First-principles data

mTASK run on AsVO4 (space group I41/amd) finished: hole eff. mass (directional harmonic avg.) = 0.473 m_e
r2SCAN run on Ga2AlAs2P (space group Cm) finished: hole eff. mass (directional harmonic avg.) = 0.261 m_e, highest Gamma-point phonon wavenumber of the calculated cell = 427.4 cm-1, mixing enthalpy with respect to Cmc21 Ga2AlP3 and Cmc21 Ga2AlAs3 = 6.197 meV per atom
PBEsol run on Sr4Sb2O (space group I4mm) finished: hole eff. mass (directional harmonic avg.) = 0.268 m_e, modulus of rigidity (Hill average) = 27.33 GPa, VRH Young's modulus = 67.43 GPa, single-crystal elastic constant C11 = 92.36 GPa, single-crystal elastic constant C12 = 21.99 GPa
HSE06 run on AgAuInBS4 (space group I-4) finished: hole eff. mass (directional harmonic avg.) = 0.752 m_e
MVS run on MgZnHg4S5Se (space group Cm) finished: hole eff. mass (directional harmonic avg.) = 0.387 m_e
PBEsol run on Zr2Pt2GaAs (space group I-42d) finished: hole eff. mass (directional harmonic avg.) = 0.636 m_e, modulus of rigidity (Hill average) = 57.17 GPa, VRH Young's modulus = 152.4 GPa, single-crystal elastic constant C11 = 209.9 GPa, single-crystal elastic constant C12 = 123.6 GPa
PBEsol run on CsVCl6 (space group F-43m) (remark: doubtful) finished: hole eff. mass (directional harmonic avg.) = 2.087 m_e
PBEsol run on Mg2CdSn2Te5 (space group R3m) finished: hole eff. mass (directional harmonic avg.) = 0.798 m_e
WC run on zinc metavanadate (space group Amm2) (remark: doubtful) finished: hole eff. mass (directional harmonic avg.) = 4.342 m_e
r2SCAN run on BaPbHf2O6 (space group Cm) (remark: doubtful) finished: hole eff. mass (directional harmonic avg.) = 3.906 m_e
OFR2 run on Cu2ZnI4 (space group P-42m) finished: hole eff. mass (directional harmonic avg.) = 0.627 m_e
PBEsol+D3(BJ) run on Cd3Zn2STe4 (space group Cm) finished: hole eff. mass (directional harmonic avg.) = 0.156 m_e
r2SCAN+rVV10 run on CoPS4 (space group C2/m) finished: hole eff. mass (directional harmonic avg.) = 0.719 m_e
r2SCAN+D3(BJ) run on K2CaTa2O7 (space group I4/mmm) finished: hole eff. mass (directional harmonic avg.) = 1.977 m_e
WC run on RbLaF4 (space group P4/mmm) (remark: doubtful) finished: hole eff. mass (directional harmonic avg.) = 2.790 m_e
GAM run on Ag4TiTe4 (space group I-42m) finished: hole eff. mass (directional harmonic avg.) = 1.578 m_e, modulus of rigidity (Hill average) = 9.64 GPa, VRH Young's modulus = 25.23 GPa, single-crystal elastic constant C11 = 31.57 GPa, single-crystal elastic constant C12 = 16.36 GPa